formula; symmetry; system; observed; functional; result
Li2CaCrC2H2; P6_3/mmc; -; -; r²SCAN; "ρ 2.42 g/cm3; cohesive energy per atom 3.71 eV per atom; Fermi-level density of states 0.214 per eV per atom"
NaSc3Ti5V6N15; C2; -; -; GGA-PBEsol; "ρ 5.40 g/cm3; decomposition energy (negative if stable) 113 meV/atom; Fermi-level density of states 0.38 per eV per atom"
MnRuGa6; Cmmm; -; -; r²SCAN; "ρ 7.01 g/cm3; decomposition energy (negative if stable) 48 meV/atom; cohesive energy per atom 3.55 eV per atom"
In4N5Y; Cmc2_1; -; -; r²SCAN; "ρ 6.39 g/cm3; decomposition energy (negative if stable) 53 meV/atom; cohesive energy per atom 4.18 eV per atom"
Fe3Ge3Mn2; Cmcm; -; -; r²SCAN; "ρ 7.74 g/cm3; decomposition energy (negative if stable) 59 meV/atom; cohesive energy per atom 4.08 eV per atom; Fermi-level density of states 0.43 per eV per atom"
SbSe4Si; R-3m; -; -; r2SCAN+rVV10; "ρ 5.35 g/cm3; decomposition energy (negative if stable) 139 meV/atom; cohesive energy per atom 3.30 eV per atom; Fermi-level density of states 0.31 per eV per atom"
AlInO4Sn; Pc; -; -; r2SCAN+rVV10; "ρ 6.03 g/cm3; decomposition energy (negative if stable) 75 meV/atom; cohesive energy per atom 5.27 eV per atom"
Co3MnF12; C2/c; -; -; HSE; ρ 3.70 g/cm3
GaO6Y3; Ia-3; without spin polarization; -; r2SCAN+U; ρ 5.27 g/cm3
β-MgMoO4; -; -; -; r²SCAN; "ρ 3.81 g/cm3; decomposition energy (negative if stable) -46 meV/atom; cohesive energy per atom 5.61 eV per atom"
AlAs3Zn3; Cm; -; -; r2SCAN+rVV10; "ρ 5.13 g/cm3; decomposition energy (negative if stable) 54 meV/atom; cohesive energy per atom 2.83 eV per atom"
CuPtSe2; C2/m; -; -; r2SCAN+rVV10; "ρ 8.71 g/cm3; decomposition energy (negative if stable) 173 meV/atom; cohesive energy per atom 4.08 eV per atom"
orthorhombic NiO3Y; -; -; -; r²SCAN; "ρ 6.18 g/cm3; decomposition energy (negative if stable) -52 meV/atom; cohesive energy per atom 5.98 eV per atom"
MgNpO6Ru; P4_2nm; -; -; r²SCAN; "ρ 7.21 g/cm3; decomposition energy (negative if stable) 35 meV/atom; cohesive energy per atom 5.65 eV per atom"
Hf3Cr2GaN; Fd-3m; -; -; r²SCAN; "ρ 10.88 g/cm3; decomposition energy (negative if stable) 118 meV/atom; cohesive energy per atom 5.50 eV per atom; Fermi-level density of states 0.36 per eV per atom"
CoInLaO5; R-3; -; -; r2SCAN+U; "ρ 6.79 g/cm3; decomposition energy (negative if stable) 58 meV/atom"
CoFeGeTi; F-43m; -; -; r²SCAN; "ρ 7.98 g/cm3; decomposition energy (negative if stable) 82 meV/atom; cohesive energy per atom 4.87 eV per atom; Fermi-level density of states 0.27 per eV per atom"
ThSi2-type YSi2; I41/amd; -; density = 4.39 g/cm³ (tetragonal, theoretical density); r²SCAN; "ρ 4.18 g/cm3; cohesive energy per atom 5.05 eV per atom; Fermi-level density of states 0.416 per eV per atom"
Mg5O6V; P4/mmm; -; -; r2SCAN+U; "ρ 3.93 g/cm3; decomposition energy (negative if stable) 8 meV/atom"
Ba3O7V2; I4/mmm; -; -; r2SCAN+U; "ρ 6.17 g/cm3; decomposition energy (negative if stable) 52 meV/atom"
C3Ca4; P6/mmm; -; -; r²SCAN; "ρ 1.68 g/cm3; decomposition energy (negative if stable) 270 meV/atom; cohesive energy per atom 4.38 eV per atom; Fermi-level density of states 0.40 per eV per atom"
BaNiTiO4; Pmc21; -; -; r2SCAN+U; "ρ 5.88 g/cm3; decomposition energy (negative if stable) 225 meV/atom"
GdInO2; C2/m; -; -; r²SCAN; "ρ 7.73 g/cm3; decomposition energy (negative if stable) 41 meV/atom; cohesive energy per atom 5.70 eV per atom; Fermi-level density of states 0.06 per eV per atom"
CuGeIn2O6; P2_1/m; -; -; r²SCAN; "ρ 6.66 g/cm3; decomposition energy (negative if stable) 24 meV/atom; cohesive energy per atom 4.57 eV per atom"
Fe9SiTh2; P3m1; -; -; r²SCAN; "ρ 8.98 g/cm3; decomposition energy (negative if stable) 83 meV/atom; cohesive energy per atom 4.94 eV per atom; Fermi-level density of states 0.58 per eV per atom"
TaRu16Si15; Pmmm; -; -; r²SCAN; "ρ 9.13 g/cm3; decomposition energy (negative if stable) 25 meV/atom; cohesive energy per atom 6.21 eV per atom; Fermi-level density of states 0.12 per eV per atom"
LaNbS4; Fmm2; -; -; r2SCAN+rVV10; "ρ 4.18 g/cm3; decomposition energy (negative if stable) 273 meV/atom; cohesive energy per atom 5.32 eV per atom"
N5TiZr3; Cmcm; -; -; r²SCAN; "ρ 6.23 g/cm3; decomposition energy (negative if stable) 21 meV/atom; cohesive energy per atom 6.89 eV per atom; Fermi-level density of states 0.17 per eV per atom"
Cu3O5Zr; P-1; -; -; r²SCAN; "ρ 6.14 g/cm3; decomposition energy (negative if stable) 37 meV/atom; cohesive energy per atom 5.23 eV per atom"
Ag2O5Ti2; C2/m; without spin polarization; -; r²SCAN; "ρ 5.83 g/cm3; cohesive energy per atom 5.55 eV per atom"
ScVWO7; Cm; -; -; r2SCAN+rVV10; "ρ 4.99 g/cm3; decomposition energy (negative if stable) 63 meV/atom; cohesive energy per atom 6.53 eV per atom"
CrReO4; P-1; -; -; r2SCAN+U; "ρ 8.22 g/cm3; decomposition energy (negative if stable) 32 meV/atom"